wurtzite aluminium nitride, lithium atom occupying an aluminum lattice site, charge +1, spin 3/2, about C3v symmetry, nucleus: N with 4 Al at 1.88 to 1.90 Å, 2.93 Å from the atom with the most spin, mean of 6 alike by DFT-HSE06 -> a<sub>iso</sub>(¹⁴N) 0.79 MHz, ¹⁴N anisotropic hyperfine constant b (A∥ = a + 2b) 0.85 MHz, ¹⁴N quadrupole coupling constant e²qQ/h 0.20 MHz, η 0.38, net spin within the atom's Voronoi cell 0.043 electrons, atomic s spin population ρ<sub>s</sub> (PAW sphere) 0.001 electrons